Within HSE06, the point defect Y_Ge in rutile germanium dioxide (charge 0, spin 1/2, about Cs symmetry, nucleus: Ge with 6 O at 1.79 to 1.93 Å, 1.93 Å from the atom with the most spin) (remark: the isotropic part lacks core polarization) is found to have an isotropic ⁷³Ge hyperfine coupling a of 7.21 MHz and an axial ⁷³Ge hyperfine coupling b (A∥ = a + 2b) of 0.22 MHz.

Within HSE06, In on Ge's site next to N on Ge's site in diamond-cubic Ge in Fd-3m (at the measured lattice, charge -1, spin 1/2, about C3v symmetry, nucleus: Ge with 4 Ge at 2.45 to 2.46 Å, 9.72 Å from the atom with the most spin, mean of 3 alike) (remark: the cell is far too small for this state; sensitive to the k-mesh; rough, as it's sensitive to the k-mesh; the isotropic part lacks core polarization) is found to have an isotropic ⁷³Ge hyperfine coupling a of -6.79 MHz and an axial ⁷³Ge hyperfine coupling b (A∥ = a + 2b) of -0.13 MHz.